DFT results

Calculations on a Zn atom (bonded to 4 O; 2.25 Å from the defect) at an O vacancy (charge +2; the missing O was bonded to 3 In and 1 Zn; nearest metals In at 2.1 Å, Zn at 2.2 Å, In at 2.4 Å, In at 2.9 Å and Ga at 3.0 Å) in amorphous InGaZnO4 with r²SCAN (remark: such values missed their lab check; a learned potential made the glass) yield a C_Q(⁶⁷Zn) of 24.0 MHz and an electric field gradient asymmetry parameter of 0.53.